Computed values

intermetallic ZrAuCu [P-6m2, No. 187]
functional: MACE-MPA-0 (machine-learned potential)
bulk modulus: 135 GPa

HgFr2F2Cl2 [I4/mmm, No. 139]
functional: PET-MAD-S 1.6 (machine-learned potential)
bulk modulus: 30 GPa

LuYLa2O4Te2 [Amm2, No. 38]
functional: r2SCAN
bulk modulus: 79 GPa

ordered Sn0.4Ge0.6Se0.4Te0.6 [R3m, No. 160]
functional: PBEsol
bulk modulus: 44 GPa